DFT results

Pb₃Si₅ (Pmm2, #25), +0.5% uniaxial strain along [100] by r²SCAN => mean density of states in a window of roughly ±0.2 eV centred on EF 0.200 states/eV per atom, strain-induced change in total energy 0.107 meV atom⁻¹, uniaxial normal stress (compression negative) 0.371 GPa
Al2PCl (R-3m) by LDA => mean density of states in a window of roughly ±0.2 eV centred on EF 0.406 states/eV per atom
InZn₄As₃ (P4/mmm, #123) by PW91 => mean density of states in a window of roughly ±0.2 eV centred on EF 0.159 states/eV per atom
ordered Zr₀.₅Ti₀.₅Se₂ (P4̄m2, #115), at 1 GPa by PBEsol (remark: doubtful) => mean density of states in a window of roughly ±0.2 eV centred on EF 0.135 states/eV per atom
Ag₅CuSn₂ (Immm, #71), +0.8% biaxial strain in the (010) plane by PBE => mean density of states in a window of roughly ±0.2 eV centred on EF 0.328 states/eV per atom, strain-induced change in total energy 0.548 meV atom⁻¹, average of the two in-plane principal stresses (tension taken as positive) 0.583 GPa
Ni4N (P-43m) by PBE => mean density of states in a window of roughly ±0.2 eV centred on EF 0.891 states/eV per atom
Na₃In (Fm3̄m, #225) by PBEsol => mean density of states in a window of roughly ±0.2 eV centred on EF 0.570 states/eV per atom, mean magnitude of the group velocity on the Fermi surface 6.376 10⁵ m/s
WMo4 (I4/m) by LDA => mean density of states in a window of roughly ±0.2 eV centred on EF 0.570 states/eV per atom
manganese telluride (P6₃/mmc, #194), +0.5% biaxial strain in the (11-20) plane by LDA (remark: doubtful) => mean density of states in a window of roughly ±0.2 eV centred on EF 0.228 states/eV per atom
ScTi₆Ta (P6̄m2, #187) by PBEsol => mean density of states in a window of roughly ±0.2 eV centred on EF 1.093 states/eV per atom
AuZn₂Sn₂ (Ccc2, #37), -0.75% uniaxial strain along [010] by PBE => mean density of states in a window of roughly ±0.2 eV centred on EF 0.406 states/eV per atom, uniaxial normal stress (compression negative) -0.331 GPa
hexagonal Sb2Te (P-3m1), +1% biaxial strain in the (0001) plane, other dimensions held by revPBE (remark: doubtful) => mean density of states in a window of roughly ±0.2 eV centred on EF 0.073 states/eV per atom
ordered Ga₀.₅In₀.₅BN₂ (P3m1, #156) by BLYP => mean density of states in a window of roughly ±0.2 eV centred on EF 0.572 states/eV per atom
PtRhNiAl₃ (P3m1, #156) by PBEsol => mean density of states in a window of roughly ±0.2 eV centred on EF 0.511 states/eV per atom, direction-averaged ωp 6.200 eV, in-plane Drude plasma frequency 6.170 eV, unscreened plasma frequency along c 6.258 eV, ρ0λ averaged over transport directions 8.713 10⁻¹⁶ Ω m², basal-plane resistivity scaling figure of merit (ρ0λ) 8.854 10⁻¹⁶ Ω m²
PtPdNi2Si4 (Pm), +1.5% uniaxial strain along [010], other dimensions held by RPBE => mean density of states in a window of roughly ±0.2 eV centred on EF 0.289 states/eV per atom
orthorhombic NiGe (Pnma) by PW91 => mean density of states in a window of roughly ±0.2 eV centred on EF 0.331 states/eV per atom
Ge₂SbGaTe₅ (P3m1, #156), +0.75% biaxial strain in the (0001) plane by LDA => mean density of states in a window of roughly ±0.2 eV centred on EF 0.269 states/eV per atom
RuCo₂Si₆ (Immm, #71) by RPBE => mean density of states in a window of roughly ±0.2 eV centred on EF 0.438 states/eV per atom
CoCu (P-6m2) by PBE => mean density of states in a window of roughly ±0.2 eV centred on EF 0.976 states/eV per atom, mean magnitude of the group velocity on the Fermi surface 3.293 10⁵ m/s, spin polarization near the Fermi level -66.21 %, largest atomic spin magnetic moment 1.693 Bohr magnetons
ω-niobium (P6/mmm, #191) by PBE => mean density of states in a window of roughly ±0.2 eV centred on EF 0.927 states/eV per atom, mean magnitude of the group velocity on the Fermi surface 4.641 10⁵ m/s
SnCuO₂ (P4/nmm, #129) by LDA => mean density of states in a window of roughly ±0.2 eV centred on EF 0.349 states/eV per atom
MoH (P4₂/mmc, #131) by r²SCAN => mean density of states in a window of roughly ±0.2 eV centred on EF 0.511 states/eV per atom, mean magnitude of the group velocity on the Fermi surface 5.150 10⁵ m/s
InNiSb₂ (P4̄m2, #115) by rSCAN => mean density of states in a window of roughly ±0.2 eV centred on EF 0.425 states/eV per atom, mean magnitude of the group velocity on the Fermi surface 5.513 10⁵ m/s
C54 TiSi2 (Fddd), at 12 GPa by r²SCAN => mean density of states in a window of roughly ±0.2 eV centred on EF 0.322 states/eV per atom